Computed values

GW (G₀W₀@r²SCAN) run on Ta2Sr4O9 [P6_3/m] finished: calculated smallest direct band-gap energy Eg,dir = 6.82 eV, quasiparticle weight at the valence band maximum = 0.77, CBM quasiparticle weight Z = 0.83, bandgap calculated with spin–orbit coupling (SOC) = 6.70 eV, calculated Eg^dir (with SOC) = 6.79 eV; vs expt.: Ta2Sr4O9 (cubic): band gap = 4.81 eV (powder)